DFT results

We ran LAK on r2SCAN geometries on a Zn atom (bonded to 4 O; to 5 O without the defect; 2.35 Å from the defect) at an O vacancy (charge +2; the missing O was bonded to 1 In and 2 Zn; nearest metals In at 2.2 Å, Zn at 2.4 Å, Zn at 2.5 Å, Ga at 2.7 Å and Ga at 2.8 Å) in amorphous InGaZnO4 (a-InGaZnO4) (remark: such values missed their lab check; a learned potential made the glass) and found that its quadrupole coupling C_Q of ⁶⁷Zn is -16.6 MHz.